{"compound": "neutral Ar atom interacting with a neutral Nb atom in vacuum", "system": "lowest electronic state found, relative to the separated-atom limit", "method": "scalar-relativistic r2SCAN", "remark": "not checked against measurements", "interaction energy (1.2 Å apart) [eV]": 57.75, "interaction energy (1.3 Å apart) [eV]": 39.45, "interaction energy (1.4 Å apart) [eV]": 27.12, "interaction energy (1.5 Å apart) [eV]": 18.58, "interaction energy (1.6 Å apart) [eV]": 12.62, "interaction energy (1.8 Å apart) [eV]": 5.563}
{"compound": "vacancy-compensated Mg-doped Pca2₁ Hf0.5Zr0.5O2, Mg on 3.12% of cation sites and vacancies on 1.56% of O sites", "system": "biaxially strained (+3%) (111) film, single Zr16Hf15MgO63 SQS, coherent polarization reversal by exchange of the polar and nonpolar spacer layers", "method": "DFT (r2SCAN)", "remark": "the same calculation in r2SCAN+rVV10 missed its lab check; another path to the same state is lower; real films switch at far lower fields", "intrinsic coercive field from the path's steepest slope (forward) [MV/cm]": 7.9, "intrinsic coercive field from the path's steepest slope (backward) [MV/cm]": 7.1}
{"compound": "Ir", "space_group": "Fm-3m", "system": "under [100] uniaxial compressive stress", "method": "DFT (r2SCAN)", "volume change (at 0.8% compressive strain) [%]": -0.3, "volume change (at 2% compressive strain) [%]": -0.8, "volume change (at 4% compressive strain) [%]": -1.6, "volume change (at 6% compressive strain) [%]": -2.2, "volume change (at 8% compressive strain) [%]": -2.7}
{"compound": "a-InGaZnO4 with interstitial O", "system": "site relaxing to an O–O peroxide dimer in the 0 charge state, with neighbors Ga at 1.88 Å and Zn at 2.07 Å on one end, two Zn at 2.00 and 2.22 Å on the other", "method": "HSE06 (relaxed in HSE06)", "remark": "a learned potential made the glass; not checked against measurements, and a related check on crystals missed; the RPA puts such levels lower in energy; one site in one model; includes a lasting rearrangement of the glass", "transition level below conduction band (0/-2) [eV]": 1.10}